[r²SCAN on HSE06 geometries] zincblende GaP (F4̄3m), Tc at the Ga position, charge -1, spin 1/2, about C3v symmetry, nucleus: Ga with 4 P at 2.34 to 2.37 Å, 3.93 Å from the atom with the most spin, mean of 3 alike (remark: the isotropic part lacks core polarization; in a test radical the isotropic part was over 25% off the all-electron value): Fermi contact term for ⁶⁹Ga = 258 MHz, anisotropic part (A∥ − a_iso)/2 of the ⁶⁹Ga hyperfine interaction = 7.50 MHz
[r²SCAN on HSE06 geometries] wurtzite GaN, Tc at the Ga position, charge +2, spin 1, about C3v symmetry, nucleus: Ga with 4 N at 1.93 to 2.03 Å, 3.26 Å from the atom with the most spin, mean of 3 alike (remark: the isotropic part lacks core polarization; in a test radical the isotropic part was over 25% off the all-electron value): Fermi contact term for ⁶⁹Ga = 25.4 MHz, anisotropic part (A∥ − a_iso)/2 of the ⁶⁹Ga hyperfine interaction = 3.12 MHz
[DD-PBE0 on HSE06 geometries] beta-Ga2O3 (C2/m), Be on Ga's site next to C on O's site, charge 0, spin 1/2, on the Ga site with 4 O at a mean 1.84 Å and the O site with 3 Ga at a mean 1.87 Å, about C1 symmetry, nucleus: Ga with 4 O at 1.92 to 2.19 Å and 1 C at 1.99 Å, 1.99 Å from the atom with the most spin (remark: this charge is never the stable one; the isotropic part lacks core polarization): Fermi contact term for ⁶⁹Ga = -71.0 MHz, anisotropic part (A∥ − a_iso)/2 of the ⁶⁹Ga hyperfine interaction = 5.88 MHz